Calculations on the reaction Ru(acac)* + O* → Ru* + CH3C(O)2CHC(CH3)O* on Ru(10-15) (acac: acetylacetonate) with RPBE//rev-vdW-DF2 (remark: a much lower path may exist) yield an activation barrier from the separately adsorbed reactants of 2.36 eV. Calculations on Al(CH3)2(a) + MoF5(a) → Al(CH3)2F(a) + MoF4(a) on a Mo(110) surface with optB88-vdW//rev-vdW-DF2 (remark: the same calculation in rev-vdW-DF2 missed its lab check; only an estimate, as no saddle converged; the top lies below the separated reactants or products) yield an activation barrier from the separately adsorbed reactants of -0.06 eV. Calculations on H transfer from CH3OH* to hfac* to form Hhfac* and CH3O* on the Ir(111) surface (Hhfac: hexafluoroacetylacetone (enol), hfac: hexafluoroacetylacetonate) with r²SCAN+rVV10//rev-vdW-DF2 (remark: the same calculation in rev-vdW-DF2 missed its lab check; a lower minimum lies just before the saddle; the top lies below the separated reactants or products) yield an activation barrier from the separately adsorbed reactants of 0.04 eV. Calculations on *C2H5 + *O → *CH3CH + *OH on Rh(111) with rev-vdW-DF2 (remark: this method missed its lab check) yield an activation barrier from the separately adsorbed reactants of 1.29 eV.